Computed values

rVV10 run on Ge4F4I3Br [Cm] finished: lowest optical-branch frequency at the BZ center (negative for an imaginary mode) = 31.04 cm⁻¹
GGA-PBEsol run on Ba₂SF₂ [P-3m1, No. 164], cell parameters taken from Sr₂SF₂ finished: lowest optical-branch frequency at the BZ center (negative for an imaginary mode) = 93.36 cm⁻¹, mean clamped-ion dielectric constant = 3.728, directionally averaged long-wavelength refractive index = 1.931, birefringence (n_e − n_o) = -0.076
MACE-MPA-0 (machine-learned potential) run on SnAl₂CaO₆ [R3, No. 146] finished: lowest optical-branch frequency at the BZ center (negative for an imaginary mode) = 166.4 cm⁻¹
HISS run on Y₂NBi [P4/nmm, No. 129] finished: lowest optical-branch frequency at the BZ center (negative for an imaginary mode) = 52.34 cm⁻¹
r²SCAN run on BiZn₂Ba₄AsSb₂ [Pm, No. 6] finished: lowest optical-branch frequency at the BZ center (negative for an imaginary mode) = 43.24 cm⁻¹
GGA-PBEsol run on BiTeO [I4/mmm, No. 139] finished: lowest optical-branch frequency at the BZ center (negative for an imaginary mode) = 45.96 cm⁻¹
HSE06 run on ZnAgCu₂ [P4/mmm, No. 123] finished: lowest optical-branch frequency at the BZ center (negative for an imaginary mode) = 118.4 cm⁻¹
PET-OMat-S (machine-learned potential) run on Al₃Co₄Ti [I4/mmm, No. 139] finished: lowest optical-branch frequency at the BZ center (negative for an imaginary mode) = 191.9 cm⁻¹
GGA-PBEsol run on GaAgSe₂ [R-3m, No. 166], cell parameters taken from AgInSe₂ finished: lowest optical-branch frequency at the BZ center (negative for an imaginary mode) = -29.51 cm⁻¹
PET-OMat-S+D3(BJ) (machine-learned potential) run on ZnSrAsI [R-3m, No. 166] finished: lowest optical-branch frequency at the BZ center (negative for an imaginary mode) = 28.07 cm⁻¹
PET-MAD-S 1.6 (machine-learned potential) run on Mo₈W [I4/mmm, No. 139], ε_biax = +1.2% in the (100) plane finished: lowest optical-branch frequency at the BZ center (negative for an imaginary mode) = 98.19 cm⁻¹
GGA-PBEsol run on CuLaO₂ [Pmma, No. 51] finished: lowest optical-branch frequency at the BZ center (negative for an imaginary mode) = -90.89 cm⁻¹
rVV10 run on GeBiTe2Se [C2], -0.5% biaxial strain in the (001) plane finished: lowest optical-branch frequency at the BZ center (negative for an imaginary mode) = 18.49 cm⁻¹
vdW-DF-cx run on BBr₃ [P6₃/m, No. 176], pressurized to 1 GPa finished: lowest optical-branch frequency at the BZ center (negative for an imaginary mode) = 44.92 cm⁻¹
PET-OMat-S (machine-learned potential) run on InAl3PSb3 [R3m] finished: lowest optical-branch frequency at the BZ center (negative for an imaginary mode) = 51.62 cm⁻¹
GGA-PBEsol run on InNbO4 [F-43m] finished: lowest optical-branch frequency at the BZ center (negative for an imaginary mode) = 21.50 cm⁻¹, mean clamped-ion dielectric constant = 2.415, directionally averaged long-wavelength refractive index = 1.554, birefringence (n_e − n_o) = 0.000